| formula | symmetry | method | modulus of elasticity in shear [GPa] | elastic modulus [GPa] |
|---|---|---|---|---|
| Mg15Ti16RuO48 | R3 | r2SCAN | 86 | 223 |
| SnZr2 | No. 62 | r2SCAN | 52 | 136 |